Calculated properties

| Formula | Space group | System | Theory | Remark | Result |
|---|---|---|---|---|---|
| InGa4As2Sb3 | Cm | neutral As(Ga) center (next to 1 As and 3 Sb), 30-site supercell | PBEsol | - | calculated E_LUMO − E_HOMO 0.000 eV |
| chalcopyrite cadmium tin diarsenide | - | Te(As) center, 1 in every 20 substituted | HSE06 | doubtful | calculated E_LUMO − E_HOMO 0.000 eV |
| Ga3AlAs2Sb2 | P1 | Sn substituting for Ga (site 2 of 3), 1 in 12 | HSE06 | - | calculated E_LUMO − E_HOMO 0.000 eV |
| Ga7As2Sb5 | I-4m2 | Sn substituting for Sb (site 3 of 3), 1 in 10 | optB88-vdW | - | calculated E_LUMO − E_HOMO 0.000 eV |
| monoclinic tungstic oxide | P21/c | Zr(W) center (site 2 of 2), 1 in every 8 substituted | r2SCAN | - | calculated E_LUMO − E_HOMO 0.000 eV |
| Sc2Ga2AlN5 | R3m | neutral F(i) center, 40-site supercell | HSE06 | - | calculated E_LUMO − E_HOMO 0.000 eV |
| K2TaNbO6 | Cm | neutral v(K) center (site 1 of 2), 30-site supercell | DSH | - | calculated E_LUMO − E_HOMO 0.000 eV; maximum local spin moment 0.102 Bohr magnetons |
| pyrite-type palladium dinitride | - | neutral Li(i) center, 48-site supercell | PBEsol | - | calculated E_LUMO − E_HOMO 0.000 eV |